crystal	system	functional	remark	harmonic vibrational frequency of the band's lowest mode [cm-1]	highest harmonic frequency in the band [cm-1]	harmonic wavenumber ν̃ probed by a surface-normal electric field [cm-1]	harmonic vibrational frequency (E ∥ surface) [cm-1]
(101) surface of α-cristobalite SiO2 with 4.9 Q³ silanols/nm²	band of the Si-O stretch of OH bonded to Si (mixed with the motion of the slab's own bonds; bend of OH bonded to Hf and Si; 6 modes per cell) at the reacting site after the step O-H* + Hf(OiPr)4 → O-Hf(OiPr)3* + iPrOH, 1.6 nm² cell	r²SCAN+rVV10	such values missed their lab check in r2SCAN+rVV10; the product may have lower forms	950	982	962	968